1. VCoBa₂O₆ in Pmm2, No. 25: DFT (r2SCAN) magnetization M 0.32 μB per atom
2. Sn₂Au₃Cu₃ in P6̄m2, No. 187, (101̄0) plane strained biaxially by +0.8%: DFT-PBEsol DOS near EF (about ±0.2 eV) 0.269 states/eV per atom, energy relative to the unstrained structure 0.391 meV atom⁻¹, mean in-plane stress σ∥ (positive = tensile) 0.278 GPa
3. Y2AlGaO6 in R3: DFT-PBEsol (remark: doubtful) mh* (harmonic average over directions) 1.099 m0
4. cubic zirconium oxide sulfide: HSE06@PBE calculated bandgap 3.78 eV
5. zinc metasilicate in Cm, No. 8: DFT-PBEsol ΔHf -2.08 eV atom⁻¹ [measured: ZnSiO3 (phase not stated): formation enthalpy = -1260 kJ/mol, or -2.612 eV/atom (298 K)]
6. PbSnSi₂Ge₄ in I4̄, No. 82: DFT-PBEsol ΔHf 0.11 eV atom⁻¹
7. ordered Sn₀.₁₂₅Si₀.₈₇₅C in Cm, No. 8: DFT (r2SCAN) mh* (harmonic average over directions) 0.682 m0
8. wurtzite magnesium telluride, (0001) plane strained biaxially by -1.2%: r2SCAN+D3(BJ) energy relative to the unstrained structure 2.106 meV atom⁻¹, mean in-plane stress σ∥ (positive = tensile) -0.837 GPa
9. cubic VPbO₃ in Pm3̄m, No. 221: DFT-PBEsol a 3.848 Å, volumetric mass density 8.919 g/cm³, average distance from each atom to its closest neighbor 2.084 Å
10. In2AlGaP2As2 in Fmm2: MACE-MPA-0 (machine-learned potential) V/N 25.0 A^3/atom
11. GeSi3O8 in Pmm2: DFT-PBEsol ΔHf -2.52 eV atom⁻¹
12. Na₂Sb₂TeSe₃ in Pm, No. 6, (001) plane strained biaxially by -3%: DFT-PBEsol a 6.978 Å, lattice constant b 4.035 Å, c 7.699 Å, volumetric mass density 5.257 g/cm³, average distance from each atom to its closest neighbor 2.880 Å, minimum first-shell distance around Na 2.905 Å
13. Sb2S3, sheet: PBE+D3(BJ) mh* (harmonic average over directions) 2.221 m0
14. RuFe in P4/mmm, No. 123, uniaxially strained by +1% along [100], zero transverse strain: DFT-PBEsol (remark: doubtful) lowest Γ-point phonon frequency excluding acoustic modes (imaginary reported as negative) 153.1 1/cm
15. Zr2Hf3N5 in R-3m: DFT-PBE ΔHf -1.76 eV atom⁻¹
16. Sc₂AlLaO₆ in R32, No. 155: DFT-PBEsol volumetric mass density 4.798 g/cm³, average distance from each atom to its closest neighbor 1.954 Å, a 5.449 Å, c 14.21 Å, mean bond length between the Al site and its 3 nearest neighbours 1.790 Å